First-principles data

MgV2O2(BO3) (space group Pbam) / r²SCAN+U shifted to the HSE06 gap / n(0) 2.33 / ε∞ 5.44 / real refractive index (589 nm) 3.03 / Δn(λ → ∞) 0.703 / 589 nm birefringence 1.590 / direct-transition absorption onset at α = 1 × 10⁴ cm⁻¹ 1.30 eV
FrSmZnSe3 (space group Cmcm, #63) / r²SCAN+rVV10 shifted to the HSE06 gap / n(0) 2.31 / ε∞ 5.35 / real refractive index (589 nm) 2.45 / Δn(λ → ∞) 0.114 / 589 nm birefringence 0.147 / Vd 12
K2Th(BO3)2 (space group R-3m, #166) / r²SCAN shifted to the HSE06 gap / n(0) 1.67 / ε∞ 2.80 / real refractive index (589 nm) 1.69 / Δn(λ → ∞) 0.061 / 589 nm birefringence 0.065 / Vd 56
Ga2TeSeS (space group Cc) / r²SCAN+rVV10 shifted to the HSE06 gap / n(0) 2.67 / ε∞ 7.13 / real refractive index (589 nm) 2.92 / Δn(λ → ∞) 0.048 / 589 nm birefringence 0.075 / direct-transition absorption onset at α = 1 × 10⁴ cm⁻¹ 2.43 eV
NaCaAlSi2O7 (space group P2_1, #4) / r²SCAN shifted to the HSE06 gap / n(0) 1.59 / ε∞ 2.54 / real refractive index (589 nm) 1.61 / Δn(λ → ∞) 0.013 / 589 nm birefringence 0.013 / Vd 71 [expt.: NaCaAlSi2O7 (sodium melilite, P-421m): refractive index 1.575 (at 589 nm, along c)]
TlIn2AlF6 (space group P-1) / r²SCAN shifted to the HSE06 gap / n(0) 2.02 / ε∞ 4.10 / real refractive index (589 nm) 2.17 / Δn(λ → ∞) 0.311 / 589 nm birefringence 0.456 / Vd 7.9
BaMnNpO5 (space group C2/c, #15) / r²SCAN+U shifted to the HSE06 gap / n(0) 2.13 / ε∞ 4.53 / real refractive index (589 nm) 2.27 / Δn(λ → ∞) 0.146 / 589 nm birefringence 0.184 / direct-transition absorption onset at α = 1 × 10⁴ cm⁻¹ 2.72 eV
Tl2CeUS4 (space group P2/m) / r²SCAN+rVV10 shifted to the HSE06 gap / n(0) 2.78 / ε∞ 7.75 / real refractive index (589 nm) 2.69 / Δn(λ → ∞) 0.226 / 589 nm birefringence 0.521 / direct-transition absorption onset at α = 1 × 10⁴ cm⁻¹ 1.52 eV